When MoSeTe (P-6m2, #187) ((0001) biaxial strain, ε∥ = +2%, ε⊥ = 0) is calculated with LDA, the strain-induced change in total energy is 10.97 meV per atom and the avg. in-plane stress (+ = tension) is 3.785 GPa.
When ordered Cs0.5Rb0.5I4 (Pc, #7) (+2% (001) biaxial strain) is calculated with PBE, the strain-induced change in total energy is 0.858 meV per atom and the avg. in-plane stress (+ = tension) is 0.132 GPa.
When ordered Hg0.75Zn0.25Se0.5Te0.25S0.25 (Pm, #6) (+2% (001) biaxial strain) is calculated with MACE-MPA-0 (machine-learned potential), the strain-induced change in total energy is 4.675 meV per atom and the avg. in-plane stress (+ = tension) is 1.227 GPa.
We ran PET-OMat-S (machine-learned potential) on N7V3W4 (P3m1, #156) (+1.6% [0001] uniaxial strain) and found that its strain-induced change in total energy is 4.899 meV per atom and its tension-positive uniaxial stress is 9.934 GPa.
When ordered Si0.5Ge0.5 (R-3m, #166) (-2% (0001) biaxial strain) is calculated with GFN1-xTB (tight binding), the strain-induced change in total energy is 10.01 meV per atom and the avg. in-plane stress (+ = tension) is -3.577 GPa.
We ran PET-OMat-S (machine-learned potential) on Co5Ir5Ru2 (P3m1, #156) (+2% (10-10) biaxial strain) and found that its strain-induced change in total energy is 14.67 meV per atom and its avg. in-plane stress (+ = tension) is 8.607 GPa.
We ran PBE on MoSi6W2 (C222, #21) (-1.5% [001] uniaxial strain) (remark: doubtful: it includes the strain energy of another functional's geometry) and found that its strain-induced change in total energy is 5.831 meV per atom.
We ran PBEsol on GeHg2Se4 (I-4, #82) ((100) biaxial strain, ε∥ = +1.5%, ε⊥ = 0) and found that its strain-induced change in total energy is 2.309 meV per atom and its avg. in-plane stress (+ = tension) is 0.984 GPa.
When GaAlAs2 (Cm) (-0.75% uniaxial strain along [100]) is calculated with CHGNet 0.3.0 (machine-learned potential), the strain-induced change in total energy is 0.137 meV per atom and the tension-positive uniaxial stress is -0.233 GPa.
We ran PBEsol on ordered Cd2Sn0.5Si0.5O4 (I-4, #82) ([001] axis strained by +1.5%, remaining dimensions unchanged) and found that its strain-induced change in total energy is -0.083 meV per atom and its tension-positive uniaxial stress is 1.316 GPa.
When O6Si2Ti (C2, #5) (-1.5% (001) biaxial strain) is calculated with r2SCAN+D3(BJ), the strain-induced change in total energy is 1.354 meV per atom and the avg. in-plane stress (+ = tension) is -1.035 GPa.
When C4NbTaVZr (R3m, #160) (+1% (0001) biaxial strain) is calculated with PET-OMat-S (machine-learned potential), the strain-induced change in total energy is 3.474 meV per atom and the avg. in-plane stress (+ = tension) is 4.917 GPa.
We ran PBE on Cs2I6InK (Fm-3m, #225) (+2.4% (001) biaxial strain) and found that its strain-induced change in total energy is 5.752 meV per atom and its avg. in-plane stress (+ = tension) is 0.754 GPa.
When PtSSn (P2_13, #198) ([110], [001] shear strain component = +1.12%) is calculated with CHGNet 0.3.0 (machine-learned potential), the strain-induced change in total energy is 0.047 meV per atom and the shear stress is 0.091 GPa.
We ran PBEsol on HfO5W (Pmn2_1, #31) (-1% [100] uniaxial strain) and found that its strain-induced change in total energy is 1.203 meV per atom and its tension-positive uniaxial stress is -2.570 GPa.
When InN6Sc5 (P2/m, #10) (+2% [010] uniaxial strain) is calculated with MACE-MPA-0 (machine-learned potential), the strain-induced change in total energy is 5.071 meV per atom and the tension-positive uniaxial stress is 6.850 GPa.
We ran PBEsol on barium hexaboride (Pm-3m, #221) (+1.5% (111) biaxial strain) and found that its strain-induced change in total energy is 4.898 meV per atom and its avg. in-plane stress (+ = tension) is 4.767 GPa.
When ordered Mg0.5Zn0.5Lu2Pd (R-3m, #166) (+1.2% (0001) biaxial strain) is calculated with MACE-MPA-0 (machine-learned potential), the strain-induced change in total energy is 2.424 meV per atom and the avg. in-plane stress (+ = tension) is 1.462 GPa.
When ordered Sn0.125Ge0.75Si0.125 (R3m, #160) (-1% (11-20) biaxial strain) is calculated with PET-OMAD-S (machine-learned potential), the strain-induced change in total energy is 1.916 meV per atom and the avg. in-plane stress (+ = tension) is -1.284 GPa.
We ran PBEsol on CsLaS2 (R-3m, #166) (+2% (0001) biaxial strain) and found that its strain-induced change in total energy is 6.037 meV per atom and its avg. in-plane stress (+ = tension) is 1.518 GPa.
We ran PBEsol+D3 on t-tellurium (-3% (0001) biaxial strain) and found that its strain-induced change in total energy is 11.38 meV per atom and its avg. in-plane stress (+ = tension) is -1.942 GPa.
When C2HfSi (R3m, #160) ([11-20], [1-100] shear strain component = +2.25%) is calculated with LDA, the strain-induced change in total energy is 2.034 meV per atom and the shear stress is 2.271 GPa.
When GeSbScTe4 (Cmme, #67) ((001) biaxial strain, ε∥ = +1.6%, ε⊥ = 0) is calculated with PBE, the strain-induced change in total energy is 3.973 meV per atom and the avg. in-plane stress (+ = tension) is 1.353 GPa.
We ran EAM (force field) on copper ((110) biaxial strain, ε∥ = +3%, ε⊥ = 0) and found that its strain-induced change in total energy is 21.82 meV per atom and its avg. in-plane stress (+ = tension) is 9.500 GPa.
When AlLa2O6Sc (I4/m, #87) (+1.6% (001) biaxial strain) is calculated with MACE-MPA-0 (machine-learned potential), the strain-induced change in total energy is 5.533 meV per atom and the avg. in-plane stress (+ = tension) is 4.390 GPa.
When O2RuS2Sr2 (Imm2, #44) (+1% (001) biaxial strain) is calculated with SevenNet-l3i5 (machine-learned potential), the strain-induced change in total energy is 1.833 meV per atom and the avg. in-plane stress (+ = tension) is 1.481 GPa.
We ran GFN1-xTB (tight binding) on ordered Ge0.5Si2.5N4 (Pm, #6) ((010) biaxial strain, ε∥ = +1%, ε⊥ = 0) and found that its strain-induced change in total energy is 3.139 meV per atom and its avg. in-plane stress (+ = tension) is 4.258 GPa.
We ran MACE-MPA-0 (machine-learned potential) on Na3Ag3O2I2 (P-4m2) (+1% biaxial strain in the (001) plane) and found that its strain-induced change in total energy is 0.792 meV per atom and its avg. in-plane stress (+ = tension) is 0.606 GPa.
We ran r2SCAN on BaSrTi2O6 (P4/mmm) (-1% biaxial strain in the (110) plane) and found that its strain-induced change in total energy is 3.365 meV per atom and its avg. in-plane stress (+ = tension) is -4.061 GPa.
When Ti2CrMoAl12 (P4/mmm) (+2.25% uniaxial strain along [100]) is calculated with MACE-MPA-0 (machine-learned potential), the strain-induced change in total energy is 2.233 meV per atom and the tension-positive uniaxial stress is 2.116 GPa.
We ran rigid-ion Morse (force field) on SnGeO4 (Pmn21) (-1.6% biaxial strain in the (001) plane) and found that its strain-induced change in total energy is 6.901 meV per atom and its avg. in-plane stress (+ = tension) is -6.584 GPa.
We ran PET-MAD-S 1.6 (machine-learned potential) on Sn2Ge2STe3 (Cm) (+2% biaxial strain in the (010) plane) and found that its strain-induced change in total energy is 3.967 meV per atom and its avg. in-plane stress (+ = tension) is 1.061 GPa.